Hf2TaNbO8 (Cmm2, orthorhombic), neutral vacancy on the O sublattice (site 4 of 4), 24-atom cell | r2SCAN (remark: doubtful: the average over energy may be far from the value at the Fermi level itself, and can even change the other way) | D(E) averaged from about 0.4 eV below to about 0.4 eV above EF 0.309 states/eV per atom
Mg5PdAg4 (P4/mmm, tetragonal), (110) facet, 9.2 Å film | rev-vdW-DF2 | D(E) averaged from about 0.2 eV below to about 0.2 eV above EF 0.426 states/eV per atom